DFT results

cubic NiAl intermetallic (space group Pm-3m), Fe substituting for Ni at the (112) antiphase boundary, R = 1/2[11-1]
functional: r²SCAN
remark: not checked against measurements
segregation energy at the site closest to the fault plane (negative = bound): -0.070 eV

hexagonal Ti (space group P63/mmc), substitutional Ga solute on the Ti site at the (0001) deformation fault (I2)
functional: PBEsol on r2SCAN geometries
remark: not checked against measurements
segregation energy at the site closest to the fault plane (negative = bound): -0.248 eV

cubic Rh (space group Fm-3m), Mg substituting for Rh at the (111) coherent twin boundary
functional: PBEsol on r2SCAN geometries
remark: not checked against measurements
segregation energy E_seg on the site near the fault with the lowest r2SCAN energy, which this method does not place lowest, negative when bound: -0.074 eV